monoclinic Pd7InSb2As2 (C2/m, no. 12), Ga_As, 1 out of 8 by DFT (PBEsol) → density of states within about 0.4 eV of the Fermi energy 0.386 states/eV per atom
orthorhombic Mg2Cd2S3Te (Cmmm, no. 65), Vac_Te^×, simulation box of 32 atoms by HSE06 hybrid DFT → density of states within about 0.4 eV of the Fermi energy 0.031 states/eV per atom
Mo5B2P (Fmmm), Se substituting for P, 1 in 4 by DFT (PBEsol) → density of states within about 0.4 eV of the Fermi energy 0.651 states/eV per atom
cubic Pu4As3P (Pm-3m, no. 221), Sb_P, 1 out of 4 by r2SCAN meta-GGA → density of states within about 0.4 eV of the Fermi energy 1.257 states/eV per atom, spin polarisation of the electronic states near the Fermi level 97.78 %, M_tot per cell 79.99 μ_B, largest atomic spin magnetic moment 4.778 μ_B
V15SiAl8C8 (P3m1) by SOGGA11 → density of states within about 0.4 eV of the Fermi energy 0.564 states/eV per atom
cubic ZrNbAl4 (F-43m, no. 216), Vac_Al^×, simulation box of 24 atoms by optB88-vdW → density of states within about 0.4 eV of the Fermi energy 0.331 states/eV per atom
Sc2CoPt3Si4 (P-4m2), Ga substituting for Si (site 3 of 3), 1 in 16 by HSE06 hybrid DFT → density of states within about 0.4 eV of the Fermi energy 0.328 states/eV per atom
tetragonal Sr2Zn3InGe4 (P-4m2, no. 115), Si_Ge (site 3 of 3), dopant: Si, 25% by rSCAN → density of states within about 0.4 eV of the Fermi energy 0.207 states/eV per atom